DFT results

[rev-vdW-DF2] Ir(CH2CHCH2)(CO)3* → Ir(CH2CHCH)(CO)3* + H* on Ir(111) (remark: the barrier may be far too high, as the path may not begin at the reactant's lowest pose; it probably has a faster way to split): d(C–H) at the transition state for the bond being cleaved = 1.47 Å, imaginary frequency of the transition state (magnitude, rigid slab) = 743 cm^-1, net Bader charge of the adsorbate at the transition state = -0.39 e, zero-point energy correction to the forward activation energy = -0.18 eV
[rev-vdW-DF2] the reaction CH3OH* → CH2OH* + H* on Mo(321) precovered with 6.3 Br per nm², 1.11 nm² cell (remark: the layer rearranges into a higher form than its reference, and a lower one may exist): d(C–H) at the transition state for the bond being cleaved = 1.52 Å, imaginary frequency of the transition state (magnitude, rigid slab) = 961 cm^-1, net Bader charge of the adsorbate at the transition state = -0.19 e, zero-point energy correction to the forward activation energy = -0.15 eV